DFT results

HfTi<sub>2</sub>SiC<sub>4</sub> [P3m1, no. 156] (+1.6% biaxial strain in the (0001) plane, other dimensions held) was studied in r2SCAN+D3(BJ)-ATM, where its energy relative to the unstrained structure equals 8.213 meV per atom and its average in-plane stress (tensile positive) equals 6.163 GPa.
Within HSE06, Cs<sub>4</sub>H<sub>4</sub>Se<sub>3</sub>S [Cm, no. 8] is found to have a calculated band gap E<sub>g</sub> of 3.80 eV.
Within HSE06, Ta<sub>3</sub>CrMo<sub>2</sub> [P4/mmm, no. 123] is found to have a ΔE<sub>f</sub> of 0.03 eV atom⁻¹.
Pd<sub>2</sub>PtCu [P4/mmm, no. 123] was studied in EAM (force field), where its lowest optical phonon frequency at Γ (imaginary shown as negative) equals 95.62 cm^-1.
V<sub>5</sub>Mo [P-3m1, no. 164] was studied in HISS (remark: doubtful: it relaxed to a cell whose proportions differ from the given one's by over 8%), where its DOS near E<sub>F</sub> (about ±0.2 eV) equals 0.879 states/eV per atom.
Ba<sub>2</sub>CuZn [R3m, no. 160] was studied in r2SCAN, where its ΔE<sub>f</sub> equals -0.12 eV atom⁻¹.
ordered Rb0.5K1.5ZnSe2 [Cm] was studied in PBEsol, where its mean atomic volume equals 29.4 Å3/atom.
Nb<sub>2</sub>Si<sub>3</sub>C<sub>5</sub> [R3m, no. 160] was studied in HSE06, where its mean atomic volume equals 11.8 Å3/atom.
ZrPt<sub>2</sub>S<sub>2</sub>Se<sub>4</sub> [C2/m, no. 12] was studied in HSE06, where its calculated min. direct gap equals 1.285 eV and its direction-averaged hole mass m<sub>h</sub> (harmonic mean) equals 0.528 m₀.
Within PET-MAD-S 1.6+D3(BJ) (machine-learned potential), Fr<sub>2</sub>S<sub>3</sub> [Cmc2<sub>1</sub>, no. 36] is found to have a ΔE<sub>f</sub> of -1.01 eV atom⁻¹.
Mg2La2Sb2N [I4/mmm] was studied in mBEEF, where its DOS near E<sub>F</sub> (about ±0.2 eV) equals 0.326 states/eV per atom.
Within MACE-MPA-0+D3(BJ) (machine-learned potential), Mo4Se5STe2 [P1] is found to have a lowest optical phonon frequency at Γ (imaginary shown as negative) of 48.17 cm^-1.
ScIrPdIn [I-4m2, no. 119] was studied in optB88-vdW, where its ΔE<sub>f</sub> equals -0.75 eV atom⁻¹.
Heusler GdPd<sub>2</sub>In was studied in PBEsol, where its net magnetization equals 1.79 μB/atom.
Rh<sub>5</sub>Zn [Cmmm, no. 65] was studied in PBEsol (remark: without LO-TO splitting), where its highest Γ-point phonon frequency equals 238 cm^-1.
Ti5AgAl4 [P4/mmm] was studied in r2SCAN, where its ρ<sub>ab</sub> (phonon-limited, 300 K) equals 19.50 micro-ohm cm, its ρ<sub>ph</sub>(300 K) along c equals 50.03 micro-ohm cm, its EPC constant λ equals 0.361 and its electron MFP at 300 K equals 4.865 nm.